PBEsol run on hydroxylated α-Al2O3(0001), with 15.3 bridging OH per nm², band of the bend of OH bonded to two Al (2 modes per cell) at the reacting site after the step O-H* + O-SiMe2(NMe2)* → (O)2SiMe2* + HNMe2 (earlier: SiMe2(NMe2)2 binds at O-H and loses NMe2 as HNMe2), 1.4 nm² cell (remark: not checked against measurements; the product may have lower forms; less sure, as it couples to atoms that were held) finished: IIR per cell (E ⊥ surface) = 0.6 km/mol
PBEsol run on H-passivated diamond(111) with a single H on each top-layer C, band of the umbrella of CH3 bonded to N (mixed with the antisymmetric deformation of CH3 bonded to N; 6 modes per cell) at the reacting site after the step C-H* + Hf(NMe2)4 → C-Hf(NMe2)3* + HNMe2, 0.9 nm² supercell (remark: not checked against measurements; the product may have lower forms) finished: IIR per cell (E ⊥ surface) = 4.8 km/mol
PBEsol run on α-cristobalite SiO2(101) slab bearing 4.9 single silanols (≡Si-OH) per square nanometer of surface, band of the antisymmetric Si-O stretch of O bonded to two Si (one mode per cell) at the reacting site before the step O-SiMe3* + InMe3 → O-InMe2* + SiMe4 (earlier: SiMe3(NMe2) binds at O-H and loses NMe2 as HNMe2), 1.6 nm² supercell (remark: not checked against measurements) finished: IIR per cell (E ⊥ surface) = 310 km/mol
rev-vdW-DF2 run on bare Mo(110) surface, band of the rock of CH3 bonded to In and Mo (mixed with the Mo-C stretch of CH3 bonded to In and Mo; the lower in wavenumber of 2 such; one mode per cell) at the reacting site after the step InMe3 → InMe2* + Me*, 1.1 nm² supercell (remark: not checked against measurements; the product may have lower forms) finished: IIR per cell (E ⊥ surface) = 2.2 km/mol
PBEsol run on β-Si3N4(0001) with 6.0 NH2 and 6.0 NH per nm², band of the rock of NH2 bonded to Si (the lower in wavenumber of 2 such; one mode per cell) at the reacting site after the step N-H* + HfI4 → N-HfI3* + HI, 1.5 nm² cell (remark: not checked against measurements; the product may have lower forms) finished: IIR per cell (E ⊥ surface) = 3.9 km/mol
r²SCAN+rVV10 run on saturated AlN(10-10) with one Al–OH bond per topmost Al and one N–H bond per topmost N, band of the bend of NH bonded to three Al (the lower in wavenumber of 2 such; one mode per cell) at the reacting site after the step O-H* + HfCl4 → O-HfCl3* + HCl, 0.9 nm² supercell (remark: not checked against measurements; the product may have lower forms) finished: IIR per cell (E ⊥ surface) = 30 km/mol
r²SCAN+rVV10 run on bare Ru(0001) surface, band of the symmetric C-H stretch of CH3 bonded to N (3 modes per cell) at the reacting site after the step Ta(NMe2)5 → Ta(NMe2)4* + NMe2*, 1.0 nm² supercell (remark: not checked against measurements; the product may have lower forms) finished: IIR per cell (E ⊥ surface) = 170 km/mol
PBEsol run on bare Cu(111), band of the in-plane vibration of H bonded to three Cu (the higher in wavenumber of 2 such; one mode per cell) at the reacting site after the step aniline → NHPh* + H* (aniline dissociates at a bond to H), 0.9 nm² cell (remark: not checked against measurements; the product may have lower forms) finished: IIR per cell (E ⊥ surface) = 0.1 km/mol
rev-vdW-DF2 run on Si(100)-(2×1), with one NH2 and one H on each dimer, and every NH2 on the same side of the row, band of the N-H stretch of weakly hydrogen-bonded NH bonded to two Si (one mode per cell) at the reacting site after the step N-H* + SiMe3(NMe2) → N-SiMe3* + HNMe2, 1.2 nm² cell (remark: not checked against measurements; the product may have lower forms) finished: IIR per cell (E ⊥ surface) = 0.4 km/mol
rev-vdW-DF2 run on bare Rh(111) surface, band of the bend of CH bonded to two C and Rh (mixed with the C-C stretch of CH bonded to two C and Rh; the highest in wavenumber of 6 such; 2 modes per cell) at the reacting site before the step C5H5* + H* → CpH (earlier: CpH dissociates at a bond to H), 1.0 nm² supercell (remark: not checked against measurements) finished: IIR per cell (E ⊥ surface) = 0.0 km/mol
PBEsol run on adsorbate-free Si0.25Ge0.75(001)-2×1, band of the bend of SiH bonded to two Ge and Si (2 modes per cell) at the reacting site after the step PH3(g) → PH2* + H* (at the two atoms of one dimer (bare Si and bare Si)), 2.5 nm² supercell (remark: not checked against measurements; the product may have lower forms; rough, from few k-points) finished: integrated IR absorption intensity per cell, summed over both in-plane polarisations = 880 km/mol
r²SCAN+rVV10 run on amorphous InGaZnO4 with 6.9 OH per nm², band of the bend of OH bonded to Ga and In (the 3rd highest in wavenumber of 4 such; 2 modes per cell) at the reacting site before the step O-H* + O-AlCl2* → (O)2AlCl* + HCl (earlier: AlCl3 monomer binds at O-H and loses Cl as HCl), 1.2 nm² cell (remark: not checked against measurements; one small patch, and a learned potential made the glass; other bonds also changed, which the equation doesn't show) finished: IIR per cell (E ⊥ surface) = 14 km/mol
r²SCAN+rVV10 run on saturated GaN(10-10) with one Ga–NH2 bond per topmost Ga and one N–H bond per topmost N, band of the scissor of NH2 bonded to Ga (2 modes per cell) at the reacting site after the step N-H* + HfCl4 → N-HfCl3* + HCl, 1.0 nm² supercell (remark: not checked against measurements; the product may have lower forms) finished: IIR per cell (E ⊥ surface) = 7.1 km/mol
rev-vdW-DF2 run on bare monoclinic HfO2(-111), band of the antisymmetric Hf-O stretch of O bonded to three Hf and Mo (mixed with the Hf-F stretch of F bonded to Hf and Mo; one mode per cell) at the reacting site after the step MoF6 → MoF5* + F*, 1.3 nm² cell (remark: not checked against measurements; other bonds also changed, which the equation doesn't show; the product may have lower forms; less sure, as it couples to atoms that were held) finished: IIR per cell (E ⊥ surface) = 2.3 km/mol
PBEsol run on Ir(111), with a quarter layer of O in fcc hollows (2×2), band of the rock of CH2 bonded to C and Ir (mixed with the skeletal bend at C bonded to three C and Pt; one mode per cell) at the reacting site after the step Pt(MeCp)Me3 → C9H15Pt* + H* (Pt(MeCp)Me3 dissociates at a C-H bond of the ring's methyl), 1.0 nm² cell (remark: not checked against measurements; the product may have lower forms; less sure, as it couples to atoms that were held) finished: IIR per cell (E ⊥ surface) = 0.7 km/mol
PBEsol run on OH-terminated 4H-SiC(0001) (one OH per surface Si atom), band of the bend of OH bonded to Si (7 modes per cell) at the reacting site before the step O-H* + Hf(NMe2)4 → O-Hf(NMe2)3* + HNMe2, 1.0 nm² supercell (remark: not checked against measurements; an idealized termination) finished: IIR per cell (E ⊥ surface) = 210 km/mol